DFT results

[rVV10] HfZrTaTe2Se4 (Cm): E_f = -0.91 eV per atom
[DFT (r2SCAN)] Y3PtAl3Ge2 (P-62m): unit-cell parameter a = 6.972 Å, c lattice constant = 4.229 Å, mass density = 6.419 g/cm^3, ⟨dNN⟩ = 2.757 Å, minimum interatomic distance = 2.656 Å
[r2SCAN+rVV10] LiCo2O4 spinel: N(E) within ~0.4 eV of EF = 0.654 states/eV per atom, degree of spin polarisation around EF = -75.60 %, maximum local spin moment = 0.379 Bohr magnetons
[DFT (r2SCAN)] Ga2Al (P4/mmm), (0 0 1)-oriented surface, 18.4 Å thin film: N(E) within ~0.2 eV of EF = 0.314 states/eV per atom
[SOGGA] Nb3GaC (Cmcm): N(E) within ~0.4 eV of EF = 0.449 states/eV per atom
[DSH] ordered Cd0.5Zn0.5I2 (P-4m2), Cu(Zn) defect, site fraction 1/4 (remark: doubtful): total spin moment ms of the cell = 1 Bohr magnetons, maximum local spin moment = 0.170 Bohr magnetons
[hybrid DFT (HSE06)] Cr3Si-type Nb3Pt, vanadium-for-Pt substitution, site fraction 1/8 (remark: doubtful: it includes the strain energy of another functional's geometry): substitutional energy = 0.96 eV
[DFT (r2SCAN)] PdAg4Zn5 (P4/mmm), (1 1 0)-oriented surface, 8.8 Å thin film: work function = 4.65 eV
[DFT-PBEsol] CuGa2AsTe2 (I-4m2): theoretical Eg = 0.00 eV
[HISS] SrAg2Te2 (P-3m1), (11-20)-oriented surface, 13.9 Å thin film: theoretical Eg^dir = 2.224 eV
[r2SCAN+SOC] Y2ZnIn (Fm-3m), (1 1 0)-oriented surface, 5.1 Å thin film: surface energy per unit area = 1.09 J/m^2
[r2SCAN+SOC] PtTe (P42/mmc), (1 0 1)-oriented surface, 6.8 Å thin film (remark: doubtful: it includes the strain energy of another functional's geometry): surface energy per unit area = 0.53 J/m^2
[vdW-DF-cx] Ba5Mg4In4 (P-1), neutral H(i) defect, 26-site supercell: N(E) within ~0.4 eV of EF = 0.763 states/eV per atom
[MACE-MPA-0 (machine-learned potential)] CoCu2Al4 (Cm): B0 = 116 GPa
[hybrid DFT (HSE06)] PdCl2, neutral Pd vacancy in a sheet, 36-atom cell: ionisation energy = 7.66 eV
[HSE06+D3(BJ)] IrPt2S6 (C2/m), two-dimensional (2D) nanosheet, 2-layer: theoretical Eg = 0.00 eV
[DFT (r2SCAN)] CsK2I2Br (Cmmm) (remark: doubtful): hole effective mass mh* harmonically averaged over directions = 1.183 m_e
[optB86b-vdW] ZrNb2MoS8 (Pmm2) (remark: doubtful: a missing or small moment may come from starting with too little spin, or none): N(E) within ~0.4 eV of EF = 0.556 states/eV per atom, maximum local spin moment = 0.000 Bohr magnetons
[DFT (r2SCAN)] KTaO3 (Pm-3m), Ga substituting for Ta, 1 in 8: unit-cell parameter a = 3.989 Å, mean dopant-site bond length (CN = 6) = 2.020 Å, ΔV_atom/V_atom = -0.127 %
[DFT (r2SCAN)] Zn6S5Se (P1), neutral Zn vacancy (site 3 of 6), 36-atom cell: average outward relaxation of the first-neighbor shell around the defect = -0.018 Å, largest host-atom relaxation distance = 0.094 Å
[rev-vdW-DF2] V3Cr3Pd2 (R32) (remark: doubtful): average volume per atom = 13.0 Å³ per atom
[vdW-DF2] CoAuAgSn2 (P3m1): theoretical Eg = 0.00 eV
[DFT-PBEsol] Sc4Ru3Si, (110) film, about 9 Å thick (on the ordered crystal's own axes), with Os for the outermost Ru: N(E) within ~0.2 eV of EF = 0.843 states/eV per atom
[DFT (LDA)] Sb4Te3 (R-3m), Nb(Sb) defect (6-fold site), site fraction 1/28: maximum local spin moment = 1.070 Bohr magnetons
[DFT-PBEsol] Au5In2Sb2 (P-3m1), (10-10)-oriented surface, 14.2 Å thin film: work function = 4.47 eV
[r2SCAN+rVV10] Ag2HfCl6, Zn(Ag) defect in a sheet, site fraction 1/8: total spin moment ms of the cell = 1 Bohr magnetons, maximum local spin moment = 0.155 Bohr magnetons
[PET-MAD-S 1.6 (machine-learned potential)] SnGe11 (Pmm2), neutral Li interstitial, 24-atom cell, Ge-rich: ΔEf = -0.22 eV
[r2SCAN+rVV10] Zr2BN (Cmcm): N(E) within ~0.2 eV of EF = 0.279 states/eV per atom
[PET-OMAD-S (machine-learned potential)] Ta3W2Ru (P4/mmm): C44 = 80.97 GPa, Hill-averaged Poisson ratio = 0.344, polycrystalline longitudinal sound velocity = 4.529 km/s, polycrystalline transverse sound velocity = 2.211 km/s, Debye temperature from elastic constants = 292.3 K
[hybrid DFT (HSE06)] Hf2PdAu3 (P4mm): theoretical Eg = 0.00 eV
[PBEsol+DMFT] rubidium nickel tribromide (P63/mmc), (10-10)-oriented surface, 12.5 Å thin film (remark: not the ground state): largest long-lived d-shell local moment in the paramagnetic state = 1.880 Bohr magnetons, maximum instantaneous local moment of a d shell = 1.913 Bohr magnetons
[hybrid DFT (HSE06)] WTiSn2S8 (C2/m), neutral V(Sn) defect, 24-site supercell: N(E) within ~0.4 eV of EF = 0.246 states/eV per atom